[r²SCAN+SOC] MoGaAs (molybdenum gallium arsenide) in P4/nmm, No. 129: density of states within about 0.2 eV of the Fermi level = 0.107 states/eV per atom
[HSE06 hybrid DFT] intermetallic MgYSn2 in P4/mmm, No. 123, under +2.25% shear between [001] and [110] (remark: without LO-TO splitting): highest zone-center phonon frequency = 209 cm-1